With r2SCAN+rVV10, we obtain for the reaction O-Zr(C5H5)(NMe2)2* + H2 → O-ZrH(C5H5)(NMe2)* + HNMe2 (co-reactant's ligand exchange; following O-H* + ZrCp(NMe2)3 → O-Zr(C5H5)(NMe2)2* + HNMe2; the grafted Zr is bonded to one O of the surface) on hydroxylated α-cristobalite SiO2(101) (single silanols, 4.9 OH/nm²) (periodic cell with a 1.63 nm² cross section) (remark: not checked against measurements) an E_ads before reaction (negative = bound) of -0.10 eV and an energy of reaction ΔE_r at the most favourable site studied (reactants and products both separated) of 1.01 eV.